InB3N2Sb2 (#115) was studied in MS0, where its atomic volume equals 14.3 Å3/atom.

Within hybrid DFT (HSE06), ordered GeS0.25Se1.75 (#156) (fixed Sn4SSe7 cell) is found to have a calculated band gap of 0.00 eV.